Q: What does rev-vdW-DF2 give for H2O in #36?
A: The density ρ is 1.00 g/cm^3 and the energy relative to competing phases is -330 meV atom⁻¹.
As measured, it has a density of 0.92 g/cm³ (ice XI (orthorhombic)).